HSE06 gives the Hf3RhS6(11-20) surface [R-3, No. 148] (12.1 Å film) a calculated bandgap energy of 0.0 eV. PBEsol predicts that the (100) surface of Cs2TeCl4Br2 [I4/mmm] (7.5 Å film) has a calculated bandgap energy of 2.6 eV. TM gives the HfRuNiSi2(100) surface [I-4m2, No. 119] (5.7 Å film) a calculated bandgap energy of 0.0 eV. HSE06 predicts that Au8Ag3In2 [Cmmm, No. 65] has a calculated bandgap energy of 0.0 eV. PBEsol+D3(BJ) gives AlInO3 [C2/m, No. 12] a calculated bandgap energy of 2.3 eV. r2SCAN predicts that Sc3Ga4Ge2 [P-62m] has a calculated bandgap energy of 0.0 eV. HSE06 predicts that the NbNi8(100) surface [I4/mmm, No. 139] (15.0 Å film) has a calculated bandgap energy of 0.0 eV. r2SCAN+rVV10 gives Rh6CoPt2 [C2/m, No. 12] a calculated bandgap energy of 0.0 eV. HSE06 predicts that a slab model of the (0001) surface of Ag3Ga2 (about 11 Å thick, with Sn for the outermost Ga) has a calculated bandgap energy of 0.0 eV. HSE06 predicts that the Zr2MoAu(110) surface [P4/mmm, No. 123] (7.2 Å film) has a calculated bandgap energy of 0.0 eV. HSE06 gives CdHg2S3 [Cc] a calculated bandgap energy of 1.0 eV. MS2 predicts that LiIn5S4Se4 [P-42m, No. 111] has a calculated bandgap energy of 1.6 eV.